Computed values

r²SCAN run on rhombohedral Cd4MnS5 (space group R3m) finished: volume per atom = 24.6 Å³ per atom
r²SCAN run on Ti3CAs (space group Cmcm) finished: volume per atom = 13.7 Å³ per atom